{"formula": "Li3AlP2", "sg": "P-4m2", "xc": "r²SCAN+rVV10", "total magnetic moment per atom [μB/atom]": 0.00}
{"formula": "Ca3Y2Sc3Al4", "sg": "P4/mmm", "xc": "DFT-r2SCAN", "total magnetic moment per atom [μB/atom]": 0.06}
{"formula": "LaMgPd2", "sg": "Fm-3m", "xc": "r²SCAN+rVV10", "total magnetic moment per atom [μB/atom]": 0.00}
{"formula": "AsTeI", "sg": "P3m1", "xc": "r²SCAN+D4", "total magnetic moment per atom [μB/atom]": 0.00}
{"formula": "LiMo2B6", "sg": "P6/mmm", "xc": "DFT-r2SCAN", "total magnetic moment per atom [μB/atom]": 0.00}
{"formula": "RbGeBrCl2", "sg": "P2_1/m", "xc": "r²SCAN+rVV10", "total magnetic moment per atom [μB/atom]": 0.00}
{"formula": "Y2OsBr2", "sg": "R-3m", "xc": "rev-vdW-DF2", "total magnetic moment per atom [μB/atom]": 0.00}
{"formula": "LaIr2Ge2", "sg": "I4/mmm", "xc": "DFT-PBEsol", "total magnetic moment per atom [μB/atom]": 0.00}
{"formula": "MgGa2", "sg": "I4/mmm", "xc": "DFT-r2SCAN", "total magnetic moment per atom [μB/atom]": 0.00}
{"formula": "CsRbSnClF3", "sg": "Pnma", "xc": "r²SCAN+rVV10", "total magnetic moment per atom [μB/atom]": 0.00}
{"formula": "CaGeI4", "sg": "P2_1/m", "xc": "r²SCAN+rVV10", "total magnetic moment per atom [μB/atom]": 0.00}
{"formula": "hexagonal Rb2GeF6", "sg": "P6_3mc", "xc": "DFT-r2SCAN", "total magnetic moment per atom [μB/atom]": 0.00}
{"formula": "FeTi3Te6", "sg": "P-31m", "xc": "DFT-r2SCAN", "total magnetic moment per atom [μB/atom]": 0.19}
{"formula": "BaSr2GeBr2", "sg": "P-3m1", "xc": "r²SCAN+rVV10", "total magnetic moment per atom [μB/atom]": 0.00}
{"formula": "CuS2", "sg": "R-3m", "xc": "DFT-r2SCAN", "total magnetic moment per atom [μB/atom]": 0.00}
{"formula": "NaCdP", "sg": "Pnma", "xc": "optB86b-vdW", "total magnetic moment per atom [μB/atom]": 0.00}
{"formula": "CaZn5", "sg": "P6/mmm", "xc": "DFT-r2SCAN", "total magnetic moment per atom [μB/atom]": 0.00}
{"formula": "LuNiC2", "sg": "Amm2", "xc": "DFT-r2SCAN", "total magnetic moment per atom [μB/atom]": 0.00}
{"formula": "BiVO4", "sg": "P4/nbm", "xc": "DFT-r2SCAN", "total magnetic moment per atom [μB/atom]": 0.00}
{"formula": "Li2NiGa", "sg": "F-43m", "xc": "DFT-r2SCAN", "total magnetic moment per atom [μB/atom]": 0.00}
{"formula": "NaMgPO4", "sg": "P2_1", "xc": "r²SCAN+rVV10", "total magnetic moment per atom [μB/atom]": 0.00}
{"formula": "WMoTe3Se", "sg": "Pm", "xc": "optB86b-vdW", "total magnetic moment per atom [μB/atom]": 0.00}
{"formula": "Ti2CH3", "sg": "P-3m1", "xc": "DFT-r2SCAN", "total magnetic moment per atom [μB/atom]": 0.00}
{"formula": "NaPdIn4", "sg": "Pmma", "xc": "DFT-r2SCAN", "total magnetic moment per atom [μB/atom]": 0.00}
{"formula": "Pb4CdTe5", "sg": "I4/m", "xc": "r²SCAN+rVV10", "total magnetic moment per atom [μB/atom]": 0.00}
{"formula": "K2PaSbO6", "sg": "Fm-3m", "xc": "r²SCAN+rVV10", "total magnetic moment per atom [μB/atom]": 0.00}
{"formula": "AcTe2S", "sg": "Cmcm", "xc": "r²SCAN+rVV10", "total magnetic moment per atom [μB/atom]": 0.00}
{"formula": "Zn3F7", "sg": "I-4m2", "xc": "r²SCAN+rVV10", "total magnetic moment per atom [μB/atom]": 0.08}
{"formula": "Li2CaCu2P2", "sg": "R-3m", "xc": "DFT-HSE06", "total magnetic moment per atom [μB/atom]": 0.00}
{"formula": "LiPd2H2", "sg": "P-3m1", "xc": "DFT-r2SCAN", "total magnetic moment per atom [μB/atom]": 0.00}
{"formula": "BaAg2GeAs", "sg": "I4mm", "xc": "r²SCAN+rVV10", "total magnetic moment per atom [μB/atom]": 0.00}
{"formula": "BaCO3", "sg": "P6_3mc", "xc": "DFT-r2SCAN", "total magnetic moment per atom [μB/atom]": 0.00}